## ScHCl in R-3m, no. 166, Lu substituting for Sc (Lu(Sc)), sublattice concentration 1/8
r2SCAN+D3(BJ) results
density of states N(E) averaged over approximately EF ± 0.4 eV: 0.240 states/eV per atom